First-principles data

1. slab model of the orthorhombic Pca21 HfO₂ (101) surface (free-standing, 8 cation layers), polar axis c, with 2 × (O replaced by 2 F) on each face per 36 Å² cell: r2SCAN+rVV10 (remark: not checked against measurements; includes the effect of the field from its faces' net charge; it may have no barrier to the lower form; only metastable) slab excess energy over the bulk crystal and isolated HF and H₂O at 0 K, divided by the combined area of both faces -0.065 J m-2, energy with respect to the bulk monoclinic (P21/c) phase and isolated HF and H₂O molecules at 0 K 26.4 meV per cation, reaction energy relative to the bare film per O replaced by 2 F, consuming HF and releasing H₂O (negative if favorable) -2.765 eV, E_rel with respect to the lowest minimum located for this film 67 meV per cation
2. slab model of the orthorhombic Pca21 Hf₀.₅Zr₀.₅O₂ (001) surface (free-standing, 7 cation layers), polar axis c, Hf and Zr in alternate planes, bare, faces named by its polarization as cut: r2SCAN on r2SCAN+rVV10 geometries (remark: not checked against measurements; the film left that phase as it relaxed, and what it became depends on the search) slab energy in excess of the bulk crystal divided by the total area of both surfaces 1.639 J m-2, E_rel (reference: bulk monoclinic P21/c) 441.8 meV per cation, vacuum level (VL) offset of the +P face with respect to the −P face 0.09 eV
3. slab model of the orthorhombic Pbcn ZrO₂ (011) surface (free-standing, 7 cation layers), indexed on a 5.0 × 5.6 × 5.2 Å cell, bare: one-shot HSE06 on r2SCAN+rVV10 orbitals and geometries (remark: not checked against measurements; the Pbcn crystal isn't quite a minimum; the film left that phase as it relaxed, and what it became depends on the search) slab energy in excess of the bulk crystal divided by the total area of both surfaces 1.537 J m-2, E_rel (reference: bulk monoclinic P21/c) 635.3 meV per cation